Simulation summary

r2SCAN run on Ag3CuF8 [R-3m], Au substituting for Cu, 1 in 4 (remark: doubtful) finished: energy of substitution = 2.81 eV
PBEsol run on AsNbPTa [P1], Hf at the Nb position (next to 2 As and 4 P), 1 in 12 finished: energy of substitution = -0.32 eV
PBEsol run on rock salt zinc monoxide, Sn at the Zn position, 1 in 27 finished: energy of substitution = 1.97 eV
PET-OMat-S (machine-learned potential) run on CoPTa4 [I422], Te at the P position, 1 in 4 finished: energy of substitution = 3.13 eV
optPBE-vdW run on Hf2Zr7 [P-62m], Nb at the Zr position (11-fold site), 1 in 21 (remark: doubtful: it includes the strain energy of another functional's geometry) finished: energy of substitution = 0.43 eV
PET-MAD-S 1.6 (machine-learned potential) run on Ca2Ga3InZn4 [P-4m2], Sn at the In position, 1 in 4 finished: energy of substitution = 0.08 eV
OFR2 run on dihafnium silicide [I4/mcm], Ru at the Hf position, 1 in 16 (remark: doubtful: it includes the strain energy of another functional's geometry) finished: energy of substitution = 0.91 eV
PBEsol run on MgRh3Y2 [P-3m1], Ir at the Rh position (next to 4 Mg and 4 Y), 1 in 18 finished: energy of substitution = 0.33 eV
PET-OMAD-S (machine-learned potential) run on MoO12W3 [Pmm2], vanadium at the W position (site 2 of 2), 1 in 6 finished: energy of substitution = 1.38 eV
SG4 run on AuCaSi3Sr [Fmmm], Sb at the Si position (site 1 of 2), 1 in 12 (remark: doubtful: it includes the strain energy of another functional's geometry) finished: energy of substitution = 0.55 eV
r2SCAN run on K2Mg3P4Si [C2], Sb at the Mg position (site 1 of 3), 1 in 9 finished: energy of substitution = 3.95 eV
rev-vdW-DF2 run on BaO6W2 [C2/m], Cs at the Ba position, 1 in 4 (remark: doubtful: it includes the strain energy of another functional's geometry) finished: energy of substitution = 4.28 eV
PBEsol run on C5Hf4Ti4 [R3m], Cl at the C position (site 3 of 3), 1 in 10 finished: energy of substitution = 0.09 eV
SevenNet-l3i5 (machine-learned potential) run on infinite-layer SrCuO2 [P4/mmm], Na substituting for Sr, 1 in 8 finished: energy of substitution = 3.55 eV
HSE06 run on L12 NbRu3 [Pm-3m], Pd substituting for Ru, 1 in 24 finished: energy of substitution = -0.51 eV
LDA run on low-temperature orthorhombic lanthanum copper oxide, Sc at the La position, 1 in 8 (remark: doubtful: it includes the strain energy of another functional's geometry) finished: energy of substitution = 0.44 eV
LDA run on S4Se3Zn7 [R3], Cl at the Se position, 1 in 6 finished: energy of substitution = 1.19 eV
MS0 run on cubic titanium(IV) carbide, Si at the C position, 1 in 27 (remark: doubtful: it includes the strain energy of another functional's geometry) finished: energy of substitution = 3.56 eV
LDA run on MoS8Ta2W [Imm2], O at the S position (site 3 of 4), 1 in 16 (remark: doubtful: it includes the strain energy of another functional's geometry) finished: energy of substitution = -2.16 eV
PBEsol run on AgBC4N4 [P-43m], As substituting for C, 1 in 16 finished: energy of substitution = 2.68 eV
r2SCAN+D3(BJ)-ATM run on titanium(IV) telluride [P63mc], As at the Te position (site 1 of 2), 1 in 16 finished: energy of substitution = 0.75 eV
WC run on Br2ClCs4H [P2/m], I at the Cl position, 1 in 4 (remark: doubtful: it includes the strain energy of another functional's geometry) finished: energy of substitution = 0.93 eV
optPBE-vdW run on monoclinic nickel tungsten oxide, Li at the Ni position, 1 in 4 (remark: not the ground state; doubtful: it includes the strain energy of another functional's geometry) finished: energy of substitution = -2.02 eV
vdW-DF2 run on rock salt tantalum(IV) carbide [Fm-3m], Pt at the Ta position, 1 in 16 (remark: doubtful: it includes the strain energy of another functional's geometry) finished: energy of substitution = 5.18 eV